First-principles data

Calculations on a (001) film of PtPd3Ag2 (about 8 Å thick (on the ordered crystal's own axes)) with DFT-PBEsol yield a density of states within about 0.2 eV of the Fermi level of 1.141 states/eV per atom. Calculations on the (112̄0) trigonal RuIrPd surface (P3m1) (d_slab = 6.8 Å) with DFT (LDA) yield a density of states within about 0.2 eV of the Fermi level of 1.393 states/eV per atom. Calculations on trigonal Nb₄Mo₃Ru₂ (P3̄m1) with DFT-PBEsol yield a density of states within about 0.2 eV of the Fermi level of 0.655 states/eV per atom. Calculations on D019 WIr3 (P63/mmc) with optB88-vdW yield a density of states within about 0.2 eV of the Fermi level of 0.557 states/eV per atom. Calculations on the (001) surface of rock-salt TaC (Fm-3m) (4.4 Å film) with r2SCAN+rVV10 yield a density of states within about 0.2 eV of the Fermi level of 0.341 states/eV per atom. With DFT-PBEsol, we obtain for hexagonal Sc₄GaGeC₂ (P6̄m2) a density of states within about 0.2 eV of the Fermi level of 0.436 states/eV per atom, a shear modulus (Hill average) of 65.05 GPa, a Young's modulus (Hill average) of 160.4 GPa, an elastic constant C11 of 197.0 GPa, an elastic constant C12 of 66.74 GPa and an elastic constant C13 of 41.33 GPa. With DFT-PBEsol, we obtain for tetragonal WCr₄ (I4/m) a density of states within about 0.2 eV of the Fermi level of 0.693 states/eV per atom, a shear modulus (Hill average) of 125.6 GPa, a Young's modulus (Hill average) of 328.4 GPa, an elastic constant C11 of 468.3 GPa, an elastic constant C12 of 218.3 GPa and an elastic constant C13 of 169.2 GPa. With r2SCAN+D3(BJ), we obtain for a 2D sheet of monoclinic ordered HfS₀.₅Te₁.₅ (C2/m) (3L) a density of states within about 0.2 eV of the Fermi level of 0.131 states/eV per atom. Calculations on the (101̄0) hexagonal Ti₃Ru₂Sn₃ surface (P6̄2m) (d_slab = 6.3 Å) with hybrid DFT (HSE06) yield a density of states within about 0.2 eV of the Fermi level of 0.672 states/eV per atom. With SCAN+rVV10, we obtain for the (110) tetragonal MgRh₂Al surface (P4/mmm) (d_slab = 4.2 Å) a density of states within about 0.2 eV of the Fermi level of 0.614 states/eV per atom. With SOGGA, we obtain for the (110) tetragonal Ti₂TaNi surface (P4/mmm) (d_slab = 4.2 Å) a density of states within about 0.2 eV of the Fermi level of 1.645 states/eV per atom. Calculations on WMoPd4 (P4/mmm) with r2SCAN-L yield a density of states within about 0.2 eV of the Fermi level of 0.784 states/eV per atom. Calculations on the (110) tetragonal Y₃Te₂Se surface (I4/mmm) (d_slab = 11.8 Å) with DFT (r2SCAN) yield a density of states within about 0.2 eV of the Fermi level of 0.486 states/eV per atom. With hybrid DFT (HSE06), we obtain for the (100) orthorhombic WMoIrAg surface (Pmma) (d_slab = 8.9 Å) a density of states within about 0.2 eV of the Fermi level of 0.610 states/eV per atom. With DFT (r2SCAN), we obtain for tetragonal CaAg₄Zn₂ (I4/mmm) a density of states within about 0.2 eV of the Fermi level of 0.327 states/eV per atom. Calculations on the (110) surface of ScAuAgGa (F-43m) (6.9 Å film) with DFT (r2SCAN) (remark: doubtful: the cells may differ in a second way, such as a distortion that only some of them made, so their differences needn't come from the stated change) yield a density of states within about 0.2 eV of the Fermi level of 0.591 states/eV per atom.